{"formula": "tetragonal Ca2TeO", "sg": "P4/mmm", "xc": "PET-MAD-S 1.6 (machine-learned potential)", "remark": "doubtful: the cell and its end members may not have kept one structure", "energy of mixing from CaO and CaTe in the Fm-3m structure [meV/atom]": 707.3}